Simulation summary

We ran ωB97M-V//r²SCAN+rVV10 on the etch reaction ZnF2(s) + DME(g) → ZnF2(DME)(g) (DME = 1,2-dimethoxyethane) of periodic bulk crystal of ZnF₂ (space group P42/mnm) (remark: only r2SCAN+rVV10 has a lab check's verdict) and found that its total reaction energy per atom removed is 1.57 eV.

We ran r²SCAN+rVV10 on the etch reaction ScF3(s) + CH3SH(g) → ScF2(SCH3)(g) + HF(g) of bulk ScF3 (space group Pm-3m) and found that its total reaction energy per atom removed is 4.68 eV.

When the reaction Cu* + Cl* + SMe2(g) → Cu vacancy + CuCl(SMe2)(g) at a top Cu atom (originally bonded to 3 Cl) on (110)-oriented CuCl surface (in-plane supercell area: 1.60 nm2) is calculated with ωB97M-V//r²SCAN+rVV10 (remark: not checked against measurements; the whole slab distorted, so it may not be the real surface), the total reaction energy per atom removed is 1.02 eV.

When the reaction Ni* + 2 Cl* + 2 THF(g) → NiCl2(THF)2(g) at the added Ni atom (originally bonded to 4 Cl) on NiCl2(10-14) with one added NiCl2 unit (1.44 nm² cell) is calculated with r²SCAN+rVV10 (remark: not checked against measurements), the total reaction energy per atom removed is -0.54 eV.